## Pt at the Σ3 (112)[1-10] symmetric tilt grain boundary in fcc Cu, one solute atom per 0.63 nm²
RPBE results
remark: the same calculation in r2SCAN missed its lab check
ΔE_seg for the most stable segregation site, bulk Cu substitutional reference (negative = attractive): -0.08 eV